orthorhombic Cs2TlPO4 (Imm2) was studied in G0W0+BSE, where its EB of the lowest-lying direct exciton equals 0.963 eV, its first bright exciton energy EX equals 4.662 eV and its n at 589 nm including e–h interaction equals 1.864.